Computed values

Task: estimate the rev-vdW-DF2 result for Hf₂PSeS in P1.
Answer: formation energy -1.4 eV atom⁻¹

Q: What does r2SCAN+SOC give for Ag12AlSn3 in P4/mmm (remark: doubtful: it includes the strain energy of another functional's geometry)?
A: The formation energy is 0.0 eV atom⁻¹.

Task: estimate the r2SCAN+SOC result for Zr₃Nb₂MoN₆ in P-6m2.
Answer: formation energy -1.4 eV atom⁻¹

Task: estimate the DFT (PBEsol) result for Ca₄NiO₆ in R-3c.
Answer: formation energy -2.5 eV atom⁻¹

Task: estimate the r2SCAN+SOC result for Ir₂Cu₃Al₃ in P3m1 (remark: doubtful: it includes the strain energy of another functional's geometry).
Answer: formation energy -0.4 eV atom⁻¹

Task: estimate the DFT-LDA result for Sc3HfZr2Ru3Ir3 in Imm2 (remark: doubtful: it includes the strain energy of another functional's geometry).
Answer: formation energy -0.9 eV atom⁻¹

Q: What does r2SCAN meta-GGA give for CaGaAl₂ in Pnma?
A: The formation energy is -0.4 eV atom⁻¹.

Q: What does PET-OMAD-S (machine-learned potential) give for Rb₃HCl₂ in P-3m1?
A: The formation energy is -1.4 eV atom⁻¹.

Task: estimate the r2SCAN+rVV10+SOC result for AuCu₂ in I4₁/amd.
Answer: formation energy -0.1 eV atom⁻¹

Q: What does HSE06 hybrid DFT give for RhCoCu2Al6 in P3m1 (remark: doubtful: it includes the strain energy of another functional's geometry)?
A: The formation energy is -0.5 eV atom⁻¹.

Q: What does SG4 give for Rb₈K₄As₃P in Imm2?
A: The formation energy is -0.2 eV atom⁻¹.

Task: estimate the DFT (PBEsol) result for BaSr₂V₃O₉ in P-3m1.
Answer: formation energy -2.9 eV atom⁻¹

Task: estimate the r2SCAN+D3(BJ) result for Hf₂NbSnS₈ in P2/m.
Answer: formation energy -1.4 eV atom⁻¹

Task: estimate the DFT-LDA result for TlCdF₂Cl in P4mm.
Answer: formation energy -1.9 eV atom⁻¹

Q: What does PET-OMat-S (machine-learned potential) give for TiTaCo₂Al₄ in P4mm?
A: The formation energy is -0.3 eV atom⁻¹.

Q: What does HSE06 hybrid DFT give for IrIBr2 in C2 (remark: doubtful: it includes the strain energy of another functional's geometry)?
A: The formation energy is -0.5 eV atom⁻¹.